DFT results

Task: estimate the r2SCAN+rVV10 result for the (100) surface of CuMoO4 (Cmcm) (8.4 Å film).
Answer: specific surface energy 1.8 J/m2

Task: estimate the r2SCAN+rVV10 result for a (010)-oriented PbBiO2F surface (P21/m, No. 11) (d_slab = 7.7 Å).
Answer: specific surface energy 0.4 J/m2

Q: What does MACE-MPA-0 (machine-learned potential) give for a (110)-oriented Ca2AuGa surface (Fm-3m, No. 225) (d_slab = 5.1 Å)?
A: The specific surface energy is 0.5 J/m2.

Task: estimate the r2SCAN+SOC result for a (010)-oriented PbSnSSe surface (Cm, No. 8) (d_slab = 18.8 Å) (remark: doubtful: it includes the strain energy of another functional's geometry).
Answer: specific surface energy 0.2 J/m2

Task: estimate the PET-MAD-S 1.6 (machine-learned potential) result for a (010)-oriented WPt5 surface (Cmmm, No. 65) (d_slab = 17.6 Å).
Answer: specific surface energy 1.7 J/m2

Task: estimate the GGA-PBEsol result for a (110)-oriented MgHgTe2 surface (I-42d, No. 122) (d_slab = 11.4 Å).
Answer: specific surface energy 0.3 J/m2

Q: What does r²SCAN give for a (11-20)-oriented MgLaSc2Pd4 surface (R-3m, No. 166) (d_slab = 9.1 Å)?
A: The specific surface energy is 1.2 J/m2.

Task: estimate the GGA-PBEsol result for a (001)-oriented TiV3 surface (Cmcm, No. 63) (d_slab = 4.2 Å).
Answer: specific surface energy 2.3 J/m2

Task: estimate the r²SCAN result for the (11-20) surface of AgCu3Ni2Sn2 (R-3m) (4.3 Å film).
Answer: specific surface energy 1.1 J/m2

Task: estimate the HSE result for a (110)-oriented La4SbSe2S surface (Imma, No. 74) (d_slab = 15.2 Å) (remark: doubtful: it includes the strain energy of another functional's geometry).
Answer: specific surface energy 0.5 J/m2

Q: What does HSE give for a (101)-oriented gamma-CuTi-type TiAg surface (d_slab = 13.5 Å) (remark: doubtful: it includes the strain energy of another functional's geometry)?
A: The specific surface energy is 1.8 J/m2.

Q: What does rev-vdW-DF2 give for a (100)-oriented Rh2Sb surface (Pnma, No. 62) (d_slab = 11.4 Å) (remark: doubtful: it includes the strain energy of another functional's geometry)?
A: The specific surface energy is 1.1 J/m2.

Task: estimate the PET-MAD-S 1.6 (machine-learned potential) result for a (001)-oriented UB2C surface (Pmma, No. 51) (d_slab = 4.1 Å).
Answer: specific surface energy 3.0 J/m2

Q: What does HSE give for a (101)-oriented ScPd5Zn4 surface (P4/mmm, No. 123) (d_slab = 9.3 Å) (remark: doubtful: it includes the strain energy of another functional's geometry)?
A: The specific surface energy is 1.5 J/m2.

Q: What does BEEF-vdW give for a (100)-oriented BaCoAuP surface (P4/nmm, No. 129) (d_slab = 7.6 Å) (remark: doubtful: it includes the strain energy of another functional's geometry)?
A: The specific surface energy is 0.7 J/m2.

Task: estimate the EAM (force field) result for a (101)-oriented Ta3Mo2Fe surface (P4/mmm, No. 123) (d_slab = 9.0 Å).
Answer: specific surface energy 2.7 J/m2